Computed values

- reaction Mo(CH2CHCH2)Cp(CO)2(g) + 16/3 O3(g) → Mo(s) + 8 CO2(g) + 2 CO(g) + 5 H2(g): ωB97M(2) with measured sublimation enthalpies (remark: the same calculation in ωB97M-V missed its lab check) enthalpy of reaction at 298 K -42.43 eV
- vacuum-separated HfO<sub>2</sub> (111) slab containing 5 cation planes and constructed from the non-centrosymmetric orthorhombic structure (space group Pca2_1), polar axis c, with 1 × (Cl⁻ added on the positive face and H⁺ added on the negative face) per 45 Å² cell: LDA on r²SCAN+rVV10 geometries (remark: not checked against measurements) surface formation energy (mean of both faces, relative to the crystal and free HCl at 0 K) 1.1 J/m², relative energy ΔE taking the bulk m-phase (P21/c) and isolated HCl at 0 K as zero 364.0 meV per cation, E(parent bulk) − E(monoclinic P21/c bulk) 48.6 meV per cation, E<sub>ads</sub> per charge pair put on the faces of the bare film by taking up HCl (negative if favourable) -3.048 eV
- amorphous-phase Ga<sub>2</sub>O<sub>3</sub>, Ga atom (bonded to 5 O; to 4 O without the defect; 3.41 Å from the defect) at an O vacancy holding two H (charge 0; as two H on metals; the missing O was bonded to 3 Ga; nearest metals Ga at 1.6 Å, Ga at 1.8 Å, Ga at 2.7 Å, Ga at 2.8 Å and Ga at 3.4 Å): HSE06 on r²SCAN geometries (remark: such values missed their lab check; a learned potential made the glass) ⁷¹Ga quadrupole coupling C_Q (eQV_zz/h) 20.6 MHz
- La–Tl pair (neutral atoms, isolated), lowest electronic state found, relative to the separate atoms: scalar-relativistic Hartree-Fock (remark: not checked against measurements) interatomic potential at 0.9 Å 601.2 eV, interatomic potential at 1 Å 381.6 eV, interatomic potential at 1.1 Å 246.9 eV
- hydroxylated (111) facet of bixbyite-structured In<sub>2</sub>O<sub>3</sub> with 3.4 bridged OH groups/nm², band of the bend of OH bonded to three In (the lower in wavenumber of 2 such; 3 modes per cell) at the reacting site before the step O-H* + HfCl4 → O-HfCl3* + HCl, 1.8 nm² cell: r²SCAN+rVV10 (remark: such values missed their lab check in r2SCAN+rVV10) harmonic wavenumber of the lowest mode in the band 573 cm⁻¹, harmonic wave number of the uppermost mode in the band 579 cm⁻¹
- N on O's site with added F near the interface of amorphous SiO2 on amorphous InGaZnO4 (model 2), 3.5 Å into the amorphous InGaZnO4 from interface 1: HSE06 (remark: one site in one model; shallow levels aren't counted; includes a wider rearrangement of the stack) stable charge state at the a-InGaZnO<sub>4</sub> VBM 4 e, most stable charge state when E<sub>F</sub> lies at the CBM of a-InGaZnO<sub>4</sub> -2 e
- reaction SiH2I2* → SiH2I* + I* on Si-terminated PtSi(011) (axes b < a < c) precovered with 6.3 Cl per nm², 1.58 nm² cell: harmonic transition-state theory on rev-vdW-DF2 (remark: this method missed its lab check on clean surfaces' barriers; the surface itself rearranges; the barrier may be too high, as the path starts above the reactants' lowest state; the layer rearranges into a higher form than its reference, and a lower one may exist) log10(k<sub>1</sub>/s⁻¹), forward step, T = 200 °C -3.1, log10(k<sub>1</sub>/s⁻¹), forward step, T = 300 °C -0.6, log10(k<sub>1</sub>/s⁻¹), forward step, T = 400 °C 1.2, 300 °C reverse rate constant per site at unit coverages, log10(k/s⁻¹) 2.8
- clean Co(0001) surface, reaction [C2H5O]* + MoO2Cl2 → Cl* + [C2H5O]MoO2Cl at a full inhibitor layer of ethanol (bound by EtOH → C2H5O* + ½ H2; 5.4 per nm²), 1.47 nm² cell: r²SCAN+rVV10 (remark: not checked against measurements; the separated products may be too high) reaction energy from the separated reactants to the separated products -0.21 eV
- Cr3Si-type Nb<sub>3</sub>Os, r2SCAN structure: PBEsol + Boltzmann transport with a constant relaxation time (remark: the same calculation in r2SCAN missed its lab check on Hall coefficients for a constant mean free path) initial slope dρ_H/dB of the ordinary Hall resistivity at 295 K (negative if electron-like) 0.069 ×10⁻¹⁰ m³/C
- SiMe2(NMe2)2 adsorbed on bare Cu(111), coverage 1.14 per nm², intact: r²SCAN+rVV10 shortest bond from adsorbate N to surface Cu 2.32 Å, largest Δd(Si-N) on adsorption 0.057 Å, largest Δd(C-N) on adsorption 0.034 Å, largest Δd(Si-C) on adsorption -0.016 Å
- SiH2I2 adsorbed on bare RuAl(110), coverage 1.00 per nm², intact: r²SCAN+rVV10 (remark: at best metastable, as a reacted form is lower in r2SCAN+rVV10) net atoms-in-molecules (Bader) charge on the adsorbate 0.09 e, adsorbate-induced work function change -0.97 eV
- amorphous InGaZnO4 (cooled at 3 K/ps), O atom (neighbours Ga at 1.95 Å (which has 4 O), Ga at 2.00 Å (4 O), In at 2.07 Å (4 O), Zn at 2.11 Å (5 O); 2.44 Å from the defect) at an O vacancy (charge +2; the missing O was bonded to 2 In, 1 Ga and 1 Zn; nearest metals Zn at 2.0 Å, In at 2.4 Å, Ga at 2.6 Å, In at 2.8 Å and Zn at 3.2 Å): r²SCAN (remark: such values missed their lab check; a learned potential made the glass) nuclear quadrupole coupling constant C_Q of ¹⁷O -3.05 MHz, EFG asymmetry parameter η 0.65
- otherwise clean Si(001)-2×1, band of the symmetric Si-H stretch of SiH2 bonded to two Si (one mode per cell) at the reacting site before the step SiH2* → Si* + H2(g) (bridging the two atoms of one dimer (Si and Si)), 2.4 nm² cell: PBEsol ⟨d⟩ of the stretching bonds 1.499 Å
- the gas-phase dissociative ionization e⁻ + ZnBr2 → ZnBr + Br⁺ + 2 e⁻: CCSD(T)//ωB97X-D3(BJ) (remark: not checked against measurements) 0 K thermochemical threshold energy 15.58 eV
- reaction Ru(C2H5)Cp(CO)2* → Ru(C2H4)Cp(CO)2* + H* on Ru(0001) precovered with 10.1 O per nm², 1.59 nm² cell: optB88-vdW//rev-vdW-DF2 (remark: the same calculation in rev-vdW-DF2 missed its lab check on clean surfaces' barriers; any barrier to entering the layer is left out) transition-state energy relative to the gas-phase reactant -0.54 eV
- GaN in the flat-layer P6_3/mmc-type hexagonal structure (planarity imposed), with Ca on 8.33% and Hf on 8.33% of cation sites, stress-free, one quasi-random Ga40Ca4Hf4N48 cell: PBEsol (remark: not checked against measurements) a-axis lattice parameter 3.406 Å, cell parameter c 4.666 Å